{"formula": "PtFeCaSi2", "sg": "I-4m2", "xc": "LDA", "formation energy [eV per atom]": -0.81}
{"formula": "AsSeF", "sg": "P2_1", "xc": "SevenNet-0+D3(BJ) (machine-learned potential)", "formation energy [eV per atom]": -0.84}
{"formula": "Zn2Ag3Cu3Ba8", "sg": "P1", "xc": "LDA", "remark": "doubtful: it includes the strain energy of another functional's geometry", "formation energy [eV per atom]": 0.02}
{"formula": "Ag3ScAs2O8", "sg": "C2/m", "xc": "PBEsol", "formation energy [eV per atom]": -1.33}
{"formula": "B4N2PBi", "sg": "Cm", "xc": "PBEsol", "formation energy [eV per atom]": 0.05}
{"formula": "Pt6TiGe6", "sg": "P6/mmm", "xc": "WC", "remark": "doubtful: it includes the strain energy of another functional's geometry", "formation energy [eV per atom]": -0.24}
{"formula": "Au4Pd3Ta2", "sg": "C2/m", "xc": "PBEsol", "formation energy [eV per atom]": -0.28}
{"formula": "AlMoTi2", "sg": "P4/mmm", "xc": "HSE06", "formation energy [eV per atom]": -0.38}